Calculated properties

With transition-state theory on rev-vdW-DF2//r2SCAN+rVV10, we obtain for MoCl5 adsorbed on a full inhibitor layer of butanoic acid (bound by nPrCOOH → C4H7O2* + ½ H2; 5.6 per nm²) on bare TiN(100) slab (1.78 nm² supercell) (remark: not checked against measurements; each molecule is taken to wait as the bound ion; the adsorbed precursor is ionized, so this holds only at about one per cell; with estimated vibrations) an Arrhenius E_des for intact molecular desorption at 400 °C of 1.18 eV, a log10[k_des,mol (s⁻¹)] at 250 °C of 5.4, a log10[k_des,mol (s⁻¹)] at 400 °C of 8.0 and a log10[k_des,mol (s⁻¹)] at 550 °C of 9.6.
Calculations on bis(acetylacetonato)dicarbonylruthenium adsorbed on a full inhibitor layer of acetylacetone (enol) (bound by Hacac → C5H7O2* + ½ H2; 2.5 per nm²), less one molecule per cell, on Ru (0001), bare (1.57 nm² supercell) with transition-state theory on r2SCAN+rVV10 (remark: not checked against measurements; with estimated vibrations) yield an Arrhenius E_des for intact molecular desorption at 250 °C of 2.10 eV, a log10(ν_des / s⁻¹) for desorption of the intact molecule at 250 °C of 20.4, a log10[k_des,mol (s⁻¹)] at 150 °C of -4.6, a log10[k_des,mol (s⁻¹)] at 250 °C of 0.2 and a log10[k_des,mol (s⁻¹)] at 350 °C of 3.4.
Calculations on Hf(NO3)4 adsorbed on a full inhibitor layer of (dimethylamino)trimethylsilane (bound by SiMe3(NMe2) + H* → SiC3H9* + C2H7N; 2.5 per nm²) on amorphous HfO2 with 6.7 OH per nm² (1.19 nm² cell) with transition-state theory on HSE06-D3(BJ)//r2SCAN+rVV10 (remark: not checked against measurements; it binds more strongly between the inhibitors; one patch of a glass that a learned potential made; rates may be too high at low temperature; with estimated vibrations) yield an Arrhenius E_des for intact molecular desorption at 250 °C of 0.57 eV, a log10[k_des,mol (s⁻¹)] at 150 °C of 10.8, a log10[k_des,mol (s⁻¹)] at 250 °C of 12.1 and a log10[k_des,mol (s⁻¹)] at 350 °C of 13.0.
With transition-state theory on optB88-vdW//r2SCAN+rVV10, we obtain for TiI4 adsorbed on a full inhibitor layer of butanethiol (bound by BuSH → C4H9S* + ½ H2; 6.1 per nm²), less one molecule per cell, on bare Cu(111) (1.48 nm² cell) (remark: not checked against measurements; with estimated vibrations) an Arrhenius E_des for intact molecular desorption at 400 °C of 0.90 eV, a log10[k_des,mol (s⁻¹)] at 250 °C of 8.6, a log10[k_des,mol (s⁻¹)] at 400 °C of 10.6 and a log10[k_des,mol (s⁻¹)] at 550 °C of 11.8.